DFT results

DFT (PBEsol) predicts that a neutral H interstitial defect in Zr2IrNi3Si4 (space group No. 115) (40-atom cell, chemical potentials of the pure elements) has an E_f of 0.55 eV.
DFT (r2SCAN) gives the (100) surface of LiVF4 (space group Cmmm) (9.6 Å film) a surface energy γ of 2.02 J m-2.
SevenNet-l3i5 (machine-learned potential) predicts that O substituting for N (site 3 of 8) in GaAl3B4N8 (space group Cm) (1 in 16) (remark: doubtful: the cells may differ in a second way, such as a distortion that only some of them made, so their differences needn't come from the stated change) has a substitutional energy of -1.91 eV.
DFT (PBEsol) predicts that RbLiPdF6 (space group No. 149) has an elastic constant C33 of 44.40 GPa, an elastic constant C44 of 13.46 GPa, a Poisson's ratio νH in the Hill approximation of 0.305, a longitudinal sound velocity vl (polycrystalline) of 3.467 km s⁻¹, an aggregate shear-wave velocity VS of 1.837 km s⁻¹ and a Debye temperature from elastic constants of 241.3 K.